First-principles data

Calculations on MoTaC2 in P4/mmm (lattice parameters set to TaNbC2 values) with PET-OMat-S (machine-learned potential) (remark: without LO-TO splitting) yield a top optical phonon of 501 cm⁻¹.
Calculations on stannite SnZnCu2S4 (+1.5% (110) biaxial strain) with PET-OMat-S (machine-learned potential) yield an energy relative to the unstrained cell of 3.585 meV/atom and a mean in-plane stress, positive in tension of 1.852 GPa.